Formula; Symmetry; Case; Functional; Remark; Result
Ni2Al; P-3m1; uniaxial strain ∥ [11-20]: +1.5%; SevenNet-0 (machine-learned potential); -; "strain energy 0.468 meV per atom; uniaxial normal stress (compression negative) 1.056 GPa"
CdZnAl4O8; F-43m; uniaxial strain ∥ [110]: +3%; MACE-MPA-0 (machine-learned potential); -; "strain energy 5.687 meV per atom; uniaxial normal stress (compression negative) 5.913 GPa"
CeNiSi2; Cmcm; -1% biaxial strain parallel to (001); MACE-MPA-0 (machine-learned potential); -; "strain energy 2.279 meV per atom; direction-averaged in-plane stress σip (positive for tension) -2.165 GPa"
Li2Si; R-3m; -3% [0001] uniaxial strain, lateral dimensions fixed; MACE-MPA-0 (machine-learned potential); -; "strain energy 5.378 meV per atom; uniaxial normal stress (compression negative) -3.454 GPa"
Ba2ZrTiO6; Amm2; +2% biaxial strain parallel to (100); rigid-ion Morse (force field); doubtful; "strain energy 10.65 meV per atom; direction-averaged in-plane stress σip (positive for tension) 5.884 GPa"
LaPb2NbO6; Amm2; -0.75% biaxial strain in the (001) plane; MACE-MPA-0+D3(BJ) (machine-learned potential); -; "strain energy 0.801 meV per atom; direction-averaged in-plane stress σip (positive for tension) -0.970 GPa"
In2AlAsSb2; Imm2; +3.6% biaxial strain in the (100) plane, other dimensions held; LDA; -; "strain energy 26.11 meV per atom; direction-averaged in-plane stress σip (positive for tension) 3.890 GPa"
CdHgTe2; P3m1; uniaxial strain ∥ [11-20]: -1%; Stillinger-Weber (force field); -; "strain energy 0.502 meV per atom; uniaxial normal stress (compression negative) -0.482 GPa"
Ti2MnFe; P4/mmm; +2.25% biaxial strain parallel to (001); CHGNet 0.3.0 (machine-learned potential); -; "strain energy 8.484 meV per atom; direction-averaged in-plane stress σip (positive for tension) 4.518 GPa"
MoSSe; -; ultrathin sheet, ε_biax = -2% in plane; GFN1-xTB (tight binding); -; "strain energy 8.205 meV per atom; average in-plane stress σ2D (+ tensile, − compressive) -2.147 N/m"
chalcopyrite magnesium silicon nitride; -; -3.6% biaxial strain parallel to (001); r²SCAN+D4; -; "strain energy 17.54 meV per atom; direction-averaged in-plane stress σip (positive for tension) -7.745 GPa"
tetragonal hafnium dioxide; -; uniaxial strain ∥ [001]: +1%; PBEsol; -; "strain energy 0.923 meV per atom; uniaxial normal stress (compression negative) 3.067 GPa"